Computed values

Fr2LiSbBr6 [Fm-3m]; r2SCAN+rVV10; nearest-neighbour Li–Br distance 2.73 Å; nearest-neighbour Sb–Br distance 2.79 Å; nearest-neighbour Fr–Br distance 3.91 Å
BaCuGaF6 [C2, #5]; r2SCAN; nearest-neighbour Ga–F distance 1.87 Å; nearest-neighbour Cu–F distance 1.92 Å; nearest-neighbour Ba–F distance 2.60 Å
KFeUS3 [Cmcm, #63]; r2SCAN; nearest-neighbour Fe–S distance 2.30 Å; nearest-neighbour U–S distance 2.73 Å; nearest-neighbour K–S distance 3.20 Å
YPTeSe3 [P-1, #2]; r2SCAN+rVV10; nearest-neighbour P–Se distance 2.17 Å; nearest-neighbour P–Te distance 2.47 Å; nearest-neighbour Y–Se distance 2.87 Å
MgICl [P21/m, #11]; r2SCAN+rVV10; nearest-neighbour Mg–Cl distance 2.50 Å; nearest-neighbour Mg–I distance 2.88 Å
Cs2PaSI5 [I4mm, #107]; r2SCAN+rVV10; nearest-neighbour Pa–S distance 2.39 Å; nearest-neighbour Pa–I distance 3.01 Å; nearest-neighbour Cs–I distance 4.08 Å
Cs3ThU3Se8 [R-3m]; r2SCAN+rVV10; nearest-neighbour Th–Se distance 2.93 Å; nearest-neighbour U–Se distance 2.95 Å; nearest-neighbour Cs–Se distance 3.61 Å
LaAu3In [Cmcm]; r2SCAN; minimum Au–Au interatomic distance 2.73 Å; nearest-neighbour Au–In distance 2.75 Å; nearest-neighbour La–Au distance 3.22 Å
CaB2Se6 [Cmce, #64]; r2SCAN+rVV10; nearest-neighbour B–Se distance 2.02 Å; nearest-neighbour Ca–Se distance 3.03 Å
Rh5PtGa4 [P4/mmm, #123]; r2SCAN; nearest-neighbour Rh–Ga distance 2.51 Å; nearest-neighbour Rh–Pt distance 2.81 Å
MgTiZn3 [P-1, #2]; r2SCAN; minimum Zn–Zn interatomic distance 2.58 Å; nearest-neighbour Mg–Zn distance 2.66 Å; nearest-neighbour Ti–Zn distance 2.73 Å
Li14Cd2O9 [P-3, #147]; r2SCAN; nearest-neighbour Li–O distance 1.83 Å; nearest-neighbour Cd–O distance 2.09 Å
Zr6NbZn [Fmmm, #69]; r2SCAN; minimum Zr–Zr interatomic distance 2.95 Å; nearest-neighbour Zr–Nb distance 3.04 Å; nearest-neighbour Zr–Zn distance 3.04 Å
CsRbPdS2 [Imm2, #44]; r2SCAN+rVV10; nearest-neighbour Pd–S distance 2.39 Å; nearest-neighbour Cs–S distance 3.42 Å; nearest-neighbour Rb–S distance 3.44 Å
RuAl5 [I4/mcm]; r2SCAN; nearest-neighbour Ru–Al distance 2.42 Å
V4Rh4Pt5 [I4/m, #87]; r2SCAN; nearest-neighbour V–Rh distance 2.57 Å; nearest-neighbour V–Pt distance 2.59 Å; minimum Pt–Pt interatomic distance 2.75 Å